Simulation summary

formula	system	method	remark	result
CCHO adsorbed on the Ru (10-11) facet	-	rev-vdW-DF2	-	adsorbate net charge from Bader charge analysis -1.05 e; adsorption-induced work function change at a coverage of one adsorbate per 0.93 nm² -0.13 eV; highest harmonic wavenumber of the adsorbate 3019 1/cm
ClF on the hydroxylated (0001) face of alpha-phase Al2O3 bearing 15.3 bridging OH nm⁻²	molecularly adsorbed at 0.73 per nm²	ωB97M-V//r2SCAN+rVV10	not checked against measurements	ΔE_ads (negative means binding) -0.67 eV
the reaction SiCl2N(C(CH3)(NCH(CH3)2))(CH(CH3)2)* → SiClN(C(CH3)(NCH(CH3)2))(CH(CH3)2)* + Cl* on Ni-terminated δ-Ni2Si(100) (axes b < a < c)	-	RPBE//rev-vdW-DF2	the barrier may be too low, as DFT didn't follow the whole path	activation energy (Ea) relative to the adsorbed reactant state 0.23 eV
amorphous In-Zn-O with In:Zn = 1:1	Zn atom (bonded to 4 O; 2.40 Å from the defect) at an O vacancy (charge 0; the missing O was bonded to 1 In and 3 Zn; nearest metals In at 1.5 Å, Zn at 1.7 Å, Zn at 2.4 Å, Zn at 2.4 Å and In at 3.4 Å)	DFT (r2SCAN)	not checked against measurements; a learned potential made the glass; with the core hole its sign may differ	Zn 1s binding energy shift in the initial-state approximation, relative to the Zn mean in the pristine film 0.29 eV; initial-state Zn 1s core-level binding energy shift relative to the same atom in the defect-free structure 0.10 eV